Formula  System  Theory  Remark  Singlet–triplet gap (ES − ET) [kJ/mol]
gaseous IrH(OH)Cl3  -  ωB97M-V//ωB97X-D3(BJ)  strong spin-orbit coupling is left out  15.1
gaseous Rh(acac)Cl2  acac: acetylacetonate  ωB97M-V//ωB97X-D3(BJ)  -  1.0